Calculated properties

DFT-HSE06 gives a Si dangling bond (backed by three Si, a model of the Pb1 centre) near the interface of N-containing SiO2 on Si(001) (Si side of interface 2, d = 0.6 Å) (remark: one site in one model; shallow levels aren't counted) a thermodynamically stable charge state with the Fermi level at the Si valence band maximum of 0.00 e and a stable charge state at the Si CBM of -1 e.